DFT results

monoclinic C₃La₂W₂ (C2/m, monoclinic)
functional: r2SCAN
net magnetic moment μ: 0.0 μB/atom

orthorhombic InIrSn (Fddd, orthorhombic)
functional: r2SCAN
net magnetic moment μ: 0.0 μB/atom

orthorhombic BiN₂O₈Tl (P222₁, orthorhombic)
functional: r2SCAN+rVV10
net magnetic moment μ: 0.0 μB/atom

BeMoO4 (P3121)
functional: r2SCAN
net magnetic moment μ: 0.0 μB/atom

ScIrAs (F-43m)
functional: PBE
net magnetic moment μ: 0.0 μB/atom

B1 hafnium(III) nitride
functional: PBE
net magnetic moment μ: 0.0 μB/atom

monoclinic As₂MoNbS₄ (P2/m, monoclinic)
functional: r2SCAN
net magnetic moment μ: 0.0 μB/atom

monoclinic aluminum orthoniobate (C2/m, monoclinic)
functional: r2SCAN
net magnetic moment μ: 0.0 μB/atom

rhombohedral Mo₅S₁₃Ti₂ (R3, rhombohedral)
functional: r2SCAN
net magnetic moment μ: 0.0 μB/atom

orthorhombic ScTe₅ (Cmcm, orthorhombic)
functional: r2SCAN+rVV10
net magnetic moment μ: 0.0 μB/atom

cubic GaLiSi (F4̄3m, cubic)
functional: r2SCAN+rVV10
net magnetic moment μ: 0.0 μB/atom

orthorhombic perovskite potassium calcium trifluoride
functional: r2SCAN+rVV10
net magnetic moment μ: 0.0 μB/atom

orthorhombic Ac₂Se₅Zr (Pnma, orthorhombic)
functional: r2SCAN
net magnetic moment μ: 0.0 μB/atom

Rb2Cu9S6 (Pmm2)
functional: r2SCAN
net magnetic moment μ: 0.0 μB/atom

rhombohedral Ba₂Rh₃Sc (R3̄m, rhombohedral)
functional: r2SCAN
net magnetic moment μ: 0.0 μB/atom

trigonal AgCuLu₂Pb₂ (P3m1, trigonal)
functional: r2SCAN
net magnetic moment μ: 0.0 μB/atom